DFT results

ωB97M-V//ωB97X-D3(BJ) predicts that the gas-phase dissociation SiMe3(Me-amd)⁺ → SiMe3⁺ + Me-amd (Me-amd: N,N'-dimethylacetamidinato) (remark: not checked against measurements) has a ΔE_diss(0 K) of 2.81 eV.